hybrid DFT (HSE06) predicts that lanthanum palladium tin silicide (La2Pd4Sn3Si) (P-4m2) has a formation energy of -1.0 eV/atom. hybrid DFT (HSE06) gives the Nb-W compound Nb3W2 (I4/mmm) a formation energy of 0.0 eV/atom. hybrid DFT (HSE06) predicts that WSi4C5 (P3m1) (remark: doubtful: it includes the strain energy of another functional's geometry) has a formation energy of 0.0 eV/atom. DFT (r2SCAN) predicts that Ga2Al2NAs3 (Cm) has a formation energy of -0.5 eV/atom.